{"compound": "a-Al2O3/a-SiO2 stack", "system": "Al atom (bonded to 4 O at 1.72 to 1.80 Å; 2.0 Å from the defect's centre; 3.2 Å into the amorphous Al2O3 from the interface) at an O vacancy with added 2 H (charge +4; 2.4 Å into the amorphous Al2O3 from the interface) in a stack", "method": "HSE06", "remark": "one small model of the interface; includes a wider rearrangement of the stack; an unsure alignment; atoms move off their sites; the passivant doesn't stay bonded at the defect", "q_IAO(Al) in the ground state [e]": 1.39}